{"formula": "SrMg4InPd2 intermetallic", "sg": "Immm, orthorhombic", "xc": "SevenNet-0 (machine-learned potential)", "ΔEf [eV atom⁻¹]": -0.46}
{"formula": "PdAg intermetallic", "sg": "P-6m2, hexagonal", "xc": "PBEsol", "volume [Å^3/atom]": 15.5}
{"formula": "In4AsSb3", "sg": "Pmm2", "xc": "LDA", "volume [Å^3/atom]": 32.2}
{"formula": "Ti2TaLi", "sg": "P4/mmm", "case": "on the lattice of Ti2TaZn", "xc": "HSE06", "DOS near EF (about ±0.2 eV) [states/eV per atom]": 0.992, "average Fermi velocity [10⁵ m/s]": 3.220}